1. half-Heusler LiZnP: the RPA on a second structure type (on r2SCAN's orbitals) relative energy ΔE of the ZrBeSi structure type (RPA) 132 meV/atom, absolute energy difference with respect to the ZrBeSi-type polymorph in the random-phase approximation 132 meV/atom
2. half-Heusler ScPdSb: the RPA on a second structure type (on r2SCAN's orbitals) relative energy ΔE of the ZrBeSi structure type (RPA) 233 meV/atom, absolute energy difference with respect to the ZrBeSi-type polymorph in the random-phase approximation 233 meV/atom